Calculations on Li₂Al₂SeS₃ (space group Pm, no. 6) with MACE-MPA-0 (machine-learned potential) yield a bulk modulus B0 of 38 GPa.